First-principles data

Formula & Symmetry & Case & Functional & Remark & Result \\
\hline
HfZrTi2As2 & I4mm & (100) surface, 5.6 Å film & r2SCAN & - & density of states within about 0.2 eV of the Fermi level 1.257 states/eV per atom \\
Sc₆IrCo₅(010) surface & Cmmm & 6.6 Å thick film & HSE06 & - & density of states within about 0.2 eV of the Fermi level 0.319 states/eV per atom; spin polarisation near the Fermi level 48.53 %; largest spin moment on one atom 1.782 μB \\
GeSi₆C & R3m & - & MS-PBEl & - & density of states within about 0.2 eV of the Fermi level 0.034 states/eV per atom \\
Zr2Si & I4/mmm & (100) surface, 9.7 Å film & PBEsol & - & density of states within about 0.2 eV of the Fermi level 0.995 states/eV per atom \\
Pt₂Cu₁₃(001) surface & P1̄ & 10.9 Å thick film & r²SCAN+SOC & - & density of states within about 0.2 eV of the Fermi level 0.326 states/eV per atom \\
Zr4AuIn3 & P4/mmm & (110) surface, 8.8 Å film & r2SCAN & - & density of states within about 0.2 eV of the Fermi level 0.958 states/eV per atom \\
iridium(0001) surface & P6₃/mmc & 6.6 Å thick film & HISS & - & density of states within about 0.2 eV of the Fermi level 0.971 states/eV per atom \\
Ru₅Rh(100) surface & C2/m & 4.7 Å thick film & HSE06 & - & density of states within about 0.2 eV of the Fermi level 0.749 states/eV per atom \\
HfZrMoZn(110) surface & P4mm & 4.8 Å thick film & r2SCAN & - & density of states within about 0.2 eV of the Fermi level 0.847 states/eV per atom \\
MgSnP & - & (100)-cut slab, film thickness ~9 Å, plane indexed on the ordered lattice, Cd replacing the outermost Mg atoms & r2SCAN & doubtful & density of states within about 0.2 eV of the Fermi level 0.293 states/eV per atom \\
PtCoGe & P3m1 & - & BEEF-vdW & - & density of states within about 0.2 eV of the Fermi level 0.682 states/eV per atom; spin polarisation near the Fermi level -22.67 %; largest spin moment on one atom 0.851 μB \\
BaMg₂AuZn(100) surface & I4mm & 9.0 Å thick film & MS1 & - & density of states within about 0.2 eV of the Fermi level 0.585 states/eV per atom \\
indium monobismuthide(101) surface & P4/nmm & 3.5 Å thick film & vdW-DF3-opt1 & doubtful & density of states within about 0.2 eV of the Fermi level 0.455 states/eV per atom \\
NiAsS & Pca21 & (010) surface, 11.2 Å film & LDA & - & density of states within about 0.2 eV of the Fermi level 0.598 states/eV per atom \\
TiNbMo(112̄0) surface & P3m1 & 8.9 Å thick film & HSE03+SOC & - & density of states within about 0.2 eV of the Fermi level 0.926 states/eV per atom \\
HfPd₂In & - & (110)-cut slab, about 10 Å thick, with magnesium in place of the outermost indium & HSE06 & - & density of states within about 0.2 eV of the Fermi level 0.446 states/eV per atom \\
Mg₂ScZn(100) surface & I4/mmm & 11.3 Å thick film & r2SCAN & doubtful & density of states within about 0.2 eV of the Fermi level 0.717 states/eV per atom \\
Sc₃Mo₄(100) surface & I4/mmm & 4.8 Å thick film & HISS & - & density of states within about 0.2 eV of the Fermi level 0.943 states/eV per atom \\
Pd₅Ag₂(001) surface & C2/c & 7.1 Å thick film & HSE06 & - & density of states within about 0.2 eV of the Fermi level 0.709 states/eV per atom \\
Pt₂Ag₃ & P4₂/m & - & PBEsol & - & density of states within about 0.2 eV of the Fermi level 0.512 states/eV per atom; shear modulus (Hill average) 52.54 GPa; Young's modulus (Hill average) 142.8 GPa; elastic constant C11 227.3 GPa; elastic constant C12 131.9 GPa; elastic constant C13 148.3 GPa \\
LiTiTe2 & P-3m1 & (11-20) surface, 9.7 Å film & BEEF-vdW & - & density of states within about 0.2 eV of the Fermi level 0.408 states/eV per atom; spin polarisation near the Fermi level 59.20 %; largest spin moment on one atom 0.882 μB \\
NbSi & P2₁3 & - & HSE12s+SOC & - & density of states within about 0.2 eV of the Fermi level 0.324 states/eV per atom \\
NbPtGe & Pnma & (001) surface, 11.2 Å film & optB88-vdW & - & density of states within about 0.2 eV of the Fermi level 0.653 states/eV per atom \\
MnHgTe₂ & R3̄m & - & PBEsol & - & density of states within about 0.2 eV of the Fermi level 0.468 states/eV per atom; mean Fermi velocity 5.125 10⁵ m/s; spin polarisation near the Fermi level 10.12 %; shear modulus (Hill average) 13.25 GPa; Young's modulus (Hill average) 35.52 GPa; elastic constant C11 63.28 GPa \\
MnFe₃Ni(112̄0) surface & R3m & 7.3 Å thick film & r2SCAN & - & density of states within about 0.2 eV of the Fermi level 0.724 states/eV per atom; spin polarisation near the Fermi level -49.79 %; largest spin moment on one atom 3.821 μB \\
L12 AuCu₃ & Pm3̄m & - & r2SCAN & - & density of states within about 0.2 eV of the Fermi level 0.257 states/eV per atom; mean Fermi velocity 9.003 10⁵ m/s \\
Co2CuAl3 & P4/mmm & (110) surface, 8.0 Å film & r2SCAN & - & density of states within about 0.2 eV of the Fermi level 0.563 states/eV per atom \\
Fe₂GeSi & P4/mmm & - & LDA & - & density of states within about 0.2 eV of the Fermi level 0.327 states/eV per atom \\
NiAuSn₄(001) surface & P2₁/c & 9.9 Å thick film & r2SCAN & - & density of states within about 0.2 eV of the Fermi level 0.479 states/eV per atom \\
AgCu5 & Amm2 & - & PBEsol & - & density of states within about 0.2 eV of the Fermi level 0.314 states/eV per atom; shear modulus (Hill average) 45.38 GPa; Young's modulus (Hill average) 124.0 GPa; Poisson's ratio (Hill average) 0.366; longitudinal speed of sound in a polycrystal 4.740 km/s; transverse speed of sound in a polycrystal 2.177 km/s \\
MoCo2Ni & I-4m2 & (100) surface, 7.1 Å film & PBEsol & - & density of states within about 0.2 eV of the Fermi level 1.247 states/eV per atom; spin polarisation near the Fermi level -30.19 %; largest spin moment on one atom 1.461 μB \\
Cu2FeSnS4 & I-42m & (100) surface, 13.5 Å film & r2SCAN & not the ground state & density of states within about 0.2 eV of the Fermi level 0.298 states/eV per atom; spin polarisation near the Fermi level 46.52 %; largest spin moment on one atom 3.429 μB \\